Formula  Symmetry  Functional  Remark  Elastic stiffness c44 [GPa]  ν_VRH  Longitudinal sound speed in the polycrystalline material [km/s]  Polycrystalline transverse sound velocity [km/s]  Debye temperature derived from elastic moduli [K]
SnDyO  No. 129  MACE-MPA-0 (machine-learned potential)  not the ground state  11.38  0.325  3.518  1.790  216.7